DFT results

We ran optB86b-vdW on a parallel MoGe₂N₄ bilayer with the top layer sliding from AbBcBbA BcCaCcB to AbBcBbA CaAbAaC stacking (site order: bottom to top, uppercase = anion) (remark: the same calculation in r2SCAN+rVV10 missed its lab check) and found that its shear domain-wall width w from the Frenkel-Kontorova (FK) model is 6.11 nm.

We ran DFT (LDA) on a bilayer of GaSe-type GaInTe2 (Te-Ga-In-Te from the bottom) on GaSe-type GaInTe2 (Te-In-Ga-Te from the bottom) sliding from AbbA BccB to AbbA CaaC stacking (site order: bottom to top, uppercase = anion) (remark: the same calculation in r2SCAN+rVV10 missed its lab check) and found that its shear domain-wall width w from the Frenkel-Kontorova (FK) model is 3.15 nm.

We ran optB86b-vdW on bilayer MoSSe along the AbA BcB → AbA CaC sliding path (bottom layer S-Mo-Se, top layer Se-Mo-S, read upward) (under a normal load of 8 GPa, stacking sequence read from the bottom, uppercase = anion) (remark: the same calculation in r2SCAN+rVV10 missed its lab check; sensitive to the choice of valence shells) and found that its shear domain-wall width w from the Frenkel-Kontorova (FK) model is 1.97 nm.

We ran optB86b-vdW on bilayer WSSe along the AbA BcB → AbA CaC sliding path (bottom layer S-W-Se, top layer Se-W-S, read upward) (ε_biaxial = +4%, registry given bottom first, anions in caps) (remark: the same calculation in r2SCAN+rVV10 missed its lab check; sensitive to the choice of valence shells) and found that its shear domain-wall width w from the Frenkel-Kontorova (FK) model is 3.74 nm.

When a bilayer of ZrSSe (S-Zr-Se from the bottom) on ZrSSe (Se-Zr-S from the bottom) sliding from AcB CaB to AcB AbC stacking (sites lettered from the bottom, anions in capitals) is calculated with r2SCAN+rVV10 (remark: this method missed its lab check), the shear domain-wall width w from the Frenkel-Kontorova (FK) model is 4.70 nm.

We ran rev-vdW-DF2 on a parallel bilayer of H-WTe2 sliding from AbA BcB to AbA CaC stacking (sites lettered from the bottom, anions in capitals) (remark: the same calculation in r2SCAN+rVV10 missed its lab check; sensitive to the choice of valence shells) and found that its shear domain-wall width w from the Frenkel-Kontorova (FK) model is 3.58 nm.